* titanium nitride (Fm-3m, cubic), hydrostatic tensile loading: r²SCAN (remark: run without spin, though a magnetic state lies lower at the highest stress; past the first instability in r2SCAN) d_min(Ti–N) at peak stress (neighbor pairs of the unstrained lattice) 2.45 Å, maximum Ti–N bond length at peak stress (bonds as defined in the unstrained crystal) 2.45 Å